DFT results

| Crystal | Space group | Case | Functional | Result | experiment |
|---|---|---|---|---|---|
| AlIn4GaSe6 | - | sheet | PBE | formation energy -0.6 eV/atom | - |
| Na3Li5Se4 | P-43m | - | r2SCAN+D3(BJ) | mean electronic relative permittivity 3.802; long-wavelength refractive index (mean over directions) 1.950; birefringence (extraordinary less ordinary index) 0.000 | - |
| Ge3SiO8 | C2 | neutral Ge-site vacancy (site 2 of 2), 24-atom simulation cell | r2SCAN | net spin moment of the cell 4 μB; largest spin moment on one atom 0.848 μB | - |
| BiSb3S2Te4 | Cm | - | PET-OMAD-S (machine-learned potential) | shear modulus (Hill average) 15.36 GPa; Young's modulus (Hill average) 38.55 GPa; Poisson's ratio (Hill average) 0.255; longitudinal speed of sound in a polycrystal 2.686 km/s; transverse speed of sound in a polycrystal 1.541 km/s; elastic Debye temperature 165.0 K | - |
| Mn2VPO7 | Cm | - | PBEsol+U | largest spin moment on one atom 4.425 μB | - |
| hcp metallic silver | - | (11-20)-oriented surface, 8.6 Å thick film | PBEsol | work function 4.3 eV | Ag (Fm-3m): work function 4.52 eV |
| c-boron nitride | - | (110)-oriented surface, 6.4 Å thick film | RPBE | electron affinity 4.1 eV | BN (cubic, F-43m): electron affinity -0.3 eV |
| YPtIn | P31m | neutral Pt-site vacancy (next to 3 In and 6 Y), 27-atom simulation cell | r2SCAN | density of states within about 0.4 eV of the Fermi level 0.607 states/eV per atom | - |